Computed values

rev-vdW-DF2 run on adsorbed CH₃NC(CH₃)NCH₂ on Ru(101̄1) (remark: this method missed its lab check on binding energies) finished: harmonic Gibbs free energy of adsorption at 10 Pa and 200 °C = -2.37 eV, harmonic Gibbs free energy of adsorption at 10 Pa and 300 °C = -2.07 eV, harmonic Gibbs free energy of adsorption at 10 Pa and 400 °C = -1.77 eV
HSE06 on r²SCAN+rVV10 geometries run on unsupported 8-cation-layer (101) slab cleaved from ferroelectric o-HfO₂ (Pca21), polar axis: c, cell area: 36 Å², positive face: N replaces O, negative face: H⁺ added, 1 of each per cell (remark: not checked against measurements; sensitive to the arrangement of H; the k-mesh can miss a band edge) finished: E_vac − E_CBM(bulk) at the positive polar face = 1.49 eV, EA (bulk band edge, negative polar face) = 0.66 eV
ωB97M-V//ωB97X-D3(BJ) run on gas-phase dissociation CH2OMe → HCHO + CH3, parent molecule: methoxymethyl radical (remark: not checked against measurements) finished: bond strength (BDE, 0 K) = 0.39 eV
LAK on r²SCAN geometries run on non-crystalline Ga-Zn oxide of metal composition Ga:Zn = 1:2, Zn atom (with a share of the trapped electrons; neighbours O at 2.08, 2.10, 2.14 and 2.20 Å; nearest metal Zn at 2.52 Å; 4.44 Å from the defect) at interstitial H (charge -1; as a hydroxyl; nearest metals Ga at 2.4 Å, Zn at 2.5 Å, Zn at 2.5 Å, Zn at 2.6 Å and Zn at 3.0 Å) (remark: such values missed their lab check; a learned potential made the glass; it may ionize in a larger cell; metals trap two of the electrons, and in HSE06 such forms are almost never as stable as charge +1) finished: electric quadrupole interaction constant C_Q(⁶⁷Zn) = 17.7 MHz, quadrupole asymmetry parameter η = 0.49
PBEsol run on Cu (#225), B atoms randomly occupying interstitial sites, 2.9 for every 100 atomic sites of the perfect crystal finished: closest B···B contact = 1.74 Å, d_min(B–Cu) = 1.91 Å, closest Cu···Cu contact = 2.30 Å
B3LYP-D4/C-PCM run on Ti-O hydrolysis step in acidic wet etching of TiO₂ (modeled by the Ti(OH)₃-OTi(OH)₃ cluster) with aqueous H₃O⁺, 3 extra explicit H2O, [etchant] = 1 M, hydrolysis pathway (remark: this method missed its lab check; the metal has fewer neighbors than in many solids, so may react far more easily than its film; the metal may hold too few waters; ωB97M-V's barriers on metals are below measured ones; forms with a further bridge, which can be much lower, were left out) finished: free energy rise between the two structures that determine the ωB97M-V barrier (25 °C) = 43.6 kJ/mol
r2SCAN run on interstitial Cl in amorphous Ga-Zn oxide (Ga:Zn = 5:1), at a site where it rests at charge -1 as a chloride ion, with Cl bonded to Ga at 2.28 Å, Ga at 2.60 Å, Fermi level at the conduction band minimum, against ½Cl2 (remark: a learned potential made the glass; not checked against measurements; one site in one model) finished: energy required to form the defect in charge state -1 = -1.08 eV
PBEsol run on wurtzite GaN with In on 16.7% of the cation sites, (0001) film at +2% biaxial strain, one quasi-random Ga40In8N48 cell (remark: not checked against measurements) finished: a lattice parameter = 3.306 Å, lattice parameter c = 5.214 Å